First-principles data

When gaseous GeH(OMe)3 (name: trimethoxygermane) is calculated with binary-encounter-Bethe (BEB) theory on G0W0 levels//ωB97X-D3(BJ) (remark: not checked against measurements), the k_ion (Maxwellian electrons, k_BT = 2 eV) is 2.6e-16 m³/s, the k_ion (Maxwellian electrons, k_BT = 3 eV) is 2.5e-15 m³/s, the k_ion (Maxwellian electrons, k_BT = 5 eV) is 1.9e-14 m³/s and the k_ion (Maxwellian electrons, k_BT = 10 eV) is 1.1e-13 m³/s.

When gaseous Nb(NEt2) (name: (diethylamido)niobium) is calculated with binary-encounter-Bethe (BEB) theory on G0W0 levels//ωB97X-D3(BJ) (remark: not checked against measurements), the k_ion (Maxwellian electrons, k_BT = 2 eV) is 3.2e-15 m³/s, the k_ion (Maxwellian electrons, k_BT = 3 eV) is 1.4e-14 m³/s, the k_ion (Maxwellian electrons, k_BT = 5 eV) is 5.5e-14 m³/s and the k_ion (Maxwellian electrons, k_BT = 10 eV) is 2e-13 m³/s.

When gaseous TaCl5(SMe2) (name: pentachloro(dimethyl sulfide)tantalum) is calculated with binary-encounter-Bethe (BEB) theory on G0W0 levels//ωB97X-D3(BJ) (remark: not checked against measurements), the k_ion (Maxwellian electrons, k_BT = 2 eV) is 6.8e-16 m³/s, the k_ion (Maxwellian electrons, k_BT = 3 eV) is 6.3e-15 m³/s, the k_ion (Maxwellian electrons, k_BT = 5 eV) is 4.4e-14 m³/s and the k_ion (Maxwellian electrons, k_BT = 10 eV) is 2.3e-13 m³/s.

We ran binary-encounter-Bethe (BEB) theory on G0W0 levels//ωB97X-D3(BJ) on gaseous ZnEt(CF3) (name: ethyl(trifluoromethyl)zinc) (remark: not checked against measurements) and found that its k_ion (Maxwellian electrons, k_BT = 2 eV) is 1.6e-16 m³/s, its k_ion (Maxwellian electrons, k_BT = 3 eV) is 1.6e-15 m³/s, its k_ion (Maxwellian electrons, k_BT = 5 eV) is 1.2e-14 m³/s and its k_ion (Maxwellian electrons, k_BT = 10 eV) is 7.5e-14 m³/s.

We ran binary-encounter-Bethe (BEB) theory on G0W0 levels//ωB97X-D3(BJ) on gaseous Mn(O2CH) (name: (formato)manganese) (remark: not checked against measurements) and found that its k_ion (Maxwellian electrons, k_BT = 2 eV) is 4.6e-16 m³/s, its k_ion (Maxwellian electrons, k_BT = 3 eV) is 2.6e-15 m³/s, its k_ion (Maxwellian electrons, k_BT = 5 eV) is 1.4e-14 m³/s and its k_ion (Maxwellian electrons, k_BT = 10 eV) is 6.2e-14 m³/s.

When gaseous WS (name: tungsten monosulfide) is calculated with binary-encounter-Bethe (BEB) theory on G0W0 levels//ωB97X-D3(BJ) (remark: not checked against measurements; a ground state's spin is unsure), the k_ion (Maxwellian electrons, k_BT = 2 eV) is 1.3e-15 m³/s, the k_ion (Maxwellian electrons, k_BT = 3 eV) is 6.9e-15 m³/s, the k_ion (Maxwellian electrons, k_BT = 5 eV) is 3e-14 m³/s and the k_ion (Maxwellian electrons, k_BT = 10 eV) is 1.1e-13 m³/s.

We ran binary-encounter-Bethe (BEB) theory on G0W0 levels//ωB97X-D3(BJ) on gaseous IrMeCl2 (name: dichloro(methyl)iridium) (remark: not checked against measurements) and found that its k_ion (Maxwellian electrons, k_BT = 2 eV) is 4.7e-16 m³/s, its k_ion (Maxwellian electrons, k_BT = 3 eV) is 3.8e-15 m³/s, its k_ion (Maxwellian electrons, k_BT = 5 eV) is 2.4e-14 m³/s and its k_ion (Maxwellian electrons, k_BT = 10 eV) is 1.2e-13 m³/s.

When gaseous TiCl(OMe)2 (name: chlorodimethoxotitanium) is calculated with binary-encounter-Bethe (BEB) theory on G0W0 levels//ωB97X-D3(BJ) (remark: not checked against measurements), the k_ion (Maxwellian electrons, k_BT = 2 eV) is 4.2e-16 m³/s, the k_ion (Maxwellian electrons, k_BT = 3 eV) is 3.4e-15 m³/s, the k_ion (Maxwellian electrons, k_BT = 5 eV) is 2.2e-14 m³/s and the k_ion (Maxwellian electrons, k_BT = 10 eV) is 1.1e-13 m³/s.

When gaseous CCl4 (name: carbon tetrachloride) is calculated with binary-encounter-Bethe (BEB) theory on G0W0 levels//ωB97X-D3(BJ) (remark: not checked against measurements), the k_ion (Maxwellian electrons, k_BT = 2 eV) is 2.3e-16 m³/s, the k_ion (Maxwellian electrons, k_BT = 3 eV) is 2.4e-15 m³/s, the k_ion (Maxwellian electrons, k_BT = 5 eV) is 1.8e-14 m³/s and the k_ion (Maxwellian electrons, k_BT = 10 eV) is 1e-13 m³/s.

When gaseous B(OMe)2 (name: dimethoxoboron) is calculated with binary-encounter-Bethe (BEB) theory on G0W0 levels//ωB97X-D3(BJ) (remark: not checked against measurements), the k_ion (Maxwellian electrons, k_BT = 2 eV) is 3e-16 m³/s, the k_ion (Maxwellian electrons, k_BT = 3 eV) is 2.1e-15 m³/s, the k_ion (Maxwellian electrons, k_BT = 5 eV) is 1.3e-14 m³/s and the k_ion (Maxwellian electrons, k_BT = 10 eV) is 7.1e-14 m³/s.

We ran binary-encounter-Bethe (BEB) theory on G0W0 levels//ωB97X-D3(BJ) on gaseous SiH2(NEtMe) (name: (ethylmethylamido)dihydridosilicon) (remark: not checked against measurements) and found that its k_ion (Maxwellian electrons, k_BT = 2 eV) is 7.1e-16 m³/s, its k_ion (Maxwellian electrons, k_BT = 3 eV) is 4.3e-15 m³/s, its k_ion (Maxwellian electrons, k_BT = 5 eV) is 2.4e-14 m³/s and its k_ion (Maxwellian electrons, k_BT = 10 eV) is 1.2e-13 m³/s.

We ran binary-encounter-Bethe (BEB) theory on G0W0 levels//ωB97X-D3(BJ) on gaseous Pd(CO)3 (name: tricarbonylpalladium) (remark: not checked against measurements) and found that its k_ion (Maxwellian electrons, k_BT = 2 eV) is 4.9e-16 m³/s, its k_ion (Maxwellian electrons, k_BT = 3 eV) is 3.4e-15 m³/s, its k_ion (Maxwellian electrons, k_BT = 5 eV) is 2e-14 m³/s and its k_ion (Maxwellian electrons, k_BT = 10 eV) is 9.9e-14 m³/s.